[HISS] diamond-cubic Ge (space group Fd-3m), Ru on Ge's site, net spin 0 μB at charge 0 and 1 μB at charge -1 (remark: such values missed their lab check): Franck–Condon relaxation energy in charge state 0 after a vertical transition from charge state -1 = 0.17 eV, Huang–Rhys factor for lattice relaxation after the charge-state change -1 → 0, evaluated in charge state 0 = 14, ħω_eff, charge state q = 0, along the 0/-1 configuration coordinate = 12 meV, Franck–Condon relaxation energy in charge state -1 after a vertical transition from charge state 0 = 0.14 eV, Huang–Rhys factor for lattice relaxation after the charge-state change 0 → -1, evaluated in charge state -1 = 12, ħω_eff, charge state q = -1, along the 0/-1 configuration coordinate = 12 meV
[DFT (r2SCAN)] polar orthorhombic (Pca21) Hf0.5Zr0.5O2 with Ca on 3.12% of the cation sites and compensating vacancies on 1.56% of the O sites, (111) film at -3% biaxial strain, one quasi-random Zr16Hf15CaO63 cell, uniform polarization reversal through the tetragonal structure (remark: the same calculation in r2SCAN+rVV10 missed its lab check; real films switch at far lower fields): intrinsic coercive field from max. dE/dP along the path, forward switching = 13.4 MV/cm, intrinsic coercive field from max. dE/dP along the path, backward switching = 11.5 MV/cm
[PBEsol on rescaled r²SCAN geometries] Al3Sc intermetallic (space group Pm-3m), F bound to the Al vacancy (remark: not checked against measurements): log10 of the vacancy-to-host-atom ratio at which half of the fluorine is trapped at 100 °C = -16.7, log10 of the vacancy-to-host-atom ratio at which half of the fluorine is trapped at 400 °C = -9.5, log10 of the vacancy-to-host-atom ratio at which half of the fluorine is trapped at 800 °C = -6.1
[ωB97M-V/SMD//B3LYP-D4 with 12 explicit outer waters and a learned potential's vibrations] the aqueous conversion of [Ce(C2O4)(H2O)6]²⁺ (square antiprismatic, singlet, ligand bound by 2 carboxyl O) to [Ce(C2HO4)(OH)(H2O)6]²⁺ (dodecahedral, singlet, ligand bound by 1 carboxyl O, protonated at carboxyl O), balanced by liquid water; ligand, in any protonation state: oxalate (remark: not checked against measurements; unsure by about 10 kJ/mol): standard Gibbs energy change (ΔG°, 25 °C) = 41.0 kJ mol⁻¹
[DD-r²SCAN] monoclinic HfO2, O_i–W_Hf center, global-minimum configuration found for each charge state (remark: the supercell may bias an open shell's anisotropy; not checked against measurements): ∂E^f/∂ε_biax, (001) plane, tensile ε > 0, q = -1, EF = VBM = 147 meV/%, strain derivative of the defect formation energy under uniaxial tension along [100], charge state -1, Fermi level at the VBM = 58 meV/%
[PBEsol ΔSCF on r²SCAN+rVV10 geometries] a-InGaZnO4 (6.9 OH/nm²), Cl atom (in Cl5Si2; bonded to Si; one of 5 alike) of the adsorbed product of the step O-H* + Si2Cl6 → O-Si(SiCl3)Cl2* + HCl (SiCl3 = trichlorosilyl), adsorbate coverage of 0.86 per nm² (remark: its lab check passed, but had no case like this; one small patch, and a learned potential made the glass; the surface is metastable, as it has a lower form; the product may have lower forms): Cl 2p3/2 binding energy (referenced to the vacuum level of the adsorbate-free surface, calibrated to one measured line) = 205.01 eV
[PBE0-D3(BJ)//ωB97X-D3(BJ)] reactant complex of the gas-phase oxidative addition Ir(MeCp) + H2O → IrH(MeCp)(OH), triplet spin state (remark: not checked against measurements; strong spin-orbit coupling is left out): H − H(separated reactants) at 298 K = -86.7 kJ mol⁻¹
[transition-state theory on optB88-vdW//r²SCAN+rVV10] Si(100) (2×1) reconstructed surface with every dimer atom capped by one H, (cyclopentadienyl)trimethoxohafnium adsorbed, 1.18 nm² surface unit cell (remark: not checked against measurements): log10(k_des/s⁻¹) for molecular desorption at 150 °C = 12.0
[DFT (PBEsol)] 4H-SiC (space group P63mc), diffusion of interstitial H, path: the lowest for long-range travel within one plane, charge +1 (remark: a rival form or path lies close; not checked against measurements): lowest principal value of the elastic dipole difference, saddle point minus orientation-averaged ground state (positive = expansive) = -5.4 eV, ΔP2 (ΔP1 ≤ ΔP2 ≤ ΔP3), principal values of the saddle-point elastic dipole minus the orientation-averaged ground-state dipole, positive = expansive = 0.2 eV, largest principal value of the saddle-point elastic dipole tensor relative to the orientationally averaged ground-state dipole tensor (positive for lattice expansion) = 2.2 eV
[CCSD(T)-corrected RPA+rSE//r²SCAN+rVV10] AlMe2Cl adsorbed on bare β-Si3N4(0001), molecularly adsorbed at 0.67 per nm² (remark: not checked against measurements; counts from the monomer, though the vapour can be largely dimers; the surface is metastable, as it has a lower form; at best metastable, as a reacted form is lower in r2SCAN+rVV10): Ead (negative values indicate attraction to the surface) = -4.11 eV
[transition-state theory on optB88-vdW//r²SCAN+rVV10] clean (0001) facet of Ru, trichloro(cyclopentadienyl)hafnium adsorbed on a full inhibitor layer of butanethiol (bound by BuSH → C4H9S* + ½ H2; 5.7 per nm²), 1.57 nm² supercell, gas pressure 10 Pa (remark: not checked against measurements; with estimated vibrations): log10 of the equilibrium site occupancy (fraction of sites) by the intact molecule at 250 °C, neglecting reactions = -8.6
[LC-ωPBE-D3(BJ)/SMD//B3LYP-D4 with no outer waters] aqueous conversion of [V(OH)2(H2O)4]⁺ (octahedral, triplet) to [V(OH)2(H2O)3]⁺ (trigonal bipyramidal, triplet), equation balanced using liquid H2O (remark: not checked against measurements): standard Gibbs energy change (ΔG°, 25 °C) = 0.6 kJ mol⁻¹
[r²SCAN+rVV10] Cu_4 on clean monoclinic ZrO2(-111), most stable horizontal arrangement: d_min(Cu-Cu) in the cluster = 2.25 Å, min. distance to a surface oxygen atom = 1.86 Å, total Bader charge of the cluster = 0.18 e, cluster net spin magnetic moment from Hirshfeld analysis = 0.0 μB, energy to detach the cluster from the support with its shape held frozen (positive if bound) = 4.73 eV
[DFT (r2SCAN)] ZrB2 (zirconium boride) (space group P6/mmm), structure type AlB2, shear plane (0001), shear direction [1-100], other σij = 0 (remark: past the first instability in r2SCAN): change in volume when sheared to 24.5% strain = 6.0 %, change in volume when sheared to 28% strain = 7.4 %, change in volume when sheared to 31.5% strain = 9.0 %
[PBE0-D3(BJ)] gaseous ScFCl2: central-atom-to-ligand Sc-F distance = 1.814 Å, central-atom-to-ligand Sc-Cl distance = 2.283 Å, central Sc atomic charge from intrinsic atomic orbitals = 1.45 e, Bader partial charge on the Sc centre = 2.08 e
[a collision-limit estimate on ωB97M(2)//PBE0-D3(BJ)] gas-phase reaction Ta(NMe2)4 → Ta(NMe2)3 + NMe2 (remark: not checked against measurements): upper-limit estimate of log10(k∞ / s⁻¹) at T = 200 °C = -19.0, upper-limit estimate of log10(k∞ / s⁻¹) at T = 300 °C = -12.4, upper-limit estimate of log10(k∞ / s⁻¹) at T = 400 °C = -7.7
[scalar-relativistic r²SCAN] Na–Sr pair (neutral atoms, isolated), lowest state found, V(r)/(Z_1Z_2e²/4πε_0r) (remark: not checked against measurements): Coulomb screening function at an internuclear distance of 3 Å = 6.48e-05, Coulomb screening function at an internuclear distance of 3.25 Å = -7.75e-05, Coulomb screening function at an internuclear distance of 3.5 Å = -0.000164
[r²SCAN+rVV10] bare W(110), reaction Hf(NMe2)4 → C8H23HfN4* + H* (by C-H scission; Hf(NMe2)4 = tetrakis(dimethylamido)hafnium) at a full inhibitor layer of 1,2,4-triazole (bound by triazole → C2H3N3*; 2.7 per nm²), 1.48 nm² cell: Bader atomic charge of the C atom taking part in the reaction, at the transition state = 0.58 e, Bader atomic charge of the H atom taking part in the reaction, at the transition state = -0.28 e
[DD-PBE0] amorphous Ga2O3 with one O atom replaced by F, on a threefold-coordinated O site with Ga neighbors at 1.83, 1.91 and 1.92 Å in the pristine host (remark: a learned potential made the glass; not checked against measurements; one site in one model): ΔE_rxn of O vacancy filling (½F2 reference, charge 0 → +1, EF = EC, negative when favored) = -2.93 eV, ΔE_rxn of O vacancy filling (½F2 reference, charge +2 → +1, EF = EC, negative when favored) = -5.39 eV
[DFT (r2SCAN)] Al on Zr's site in a stack of monoclinic ZrO2(010) between TiN(001) electrodes with 5.5 more O per nm², 10.8 Å from the electrode's outer plane at interface 1, in the monoclinic ZrO2, at a site bonded to 7 O, 9.2×10¹³ per cm² (remark: one site in one model; not checked against measurements): E_f at the electrode Fermi level, relative to fcc Al and hcp Zr = 2.76 eV
[r²SCAN-D4//ωB97X-D3(BJ)] gas-phase dissociative ionization e⁻ + MeCH=NH → CH2CHNH⁺ (rearranged) + H + 2 e⁻, parent molecule: ethanimine: thermodynamic energy threshold E_thr at 0 K = 12.03 eV
[rev-vdW-DF2] P substituting for one Ir atom 0.7 Å beneath the stepped Ir(211) surface (remark: this method missed its lab check on pure metals): formation energy of substitutional P at the Ir site relative to PH3(g) − 3/2 H2(g) and Ir(s) = -0.81 eV, segregation energy relative to the equivalent site 4.6 Å below the surface (negative if this site is favored) = -1.88 eV
[DFT (r2SCAN)] amorphous In-Ga-Zn oxide (In:Ga:Zn = 2:1:1), In atom (bonded to 6 O; 3.44 Å from the defect) at interstitial H (charge +1; as a hydroxyl; nearest metals In at 2.4 Å, In at 2.5 Å, Ga at 2.6 Å, In at 2.8 Å and In at 3.0 Å) (remark: not checked against measurements; a learned potential made the glass; without the cell's charged background, about 0.2 eV higher per unit of positive charge; with the core hole its sign may differ): In 1s binding energy shift without final-state effects, relative to the In average in the defect-free film = -0.04 eV, In 1s binding energy shift without final-state effects, relative to the same atom in the absence of the defect = 0.21 eV
[r²SCAN ΔSCF on r²SCAN+rVV10 geometries] a-SiO2 (4.1 Si-CH3/nm²), N atom (in a molecule with no bond to the surface; bonded to 2 H and C) of intact adsorbed aniline, adsorbate coverage of 0.69 per nm² (remark: not checked against measurements; one small patch, and a learned potential made the glass): N 1s XPS chemical shift vs. N bonded to 2 H and C in gas-phase aniline (C6H5NH2) = -1.64 eV, initial-state part of the N 1s shift (relative to N bonded to 2 H and C in gaseous aniline) = -0.53 eV, final-state (screening) part of the N 1s shift (relative to N bonded to 2 H and C in gaseous aniline) = -1.11 eV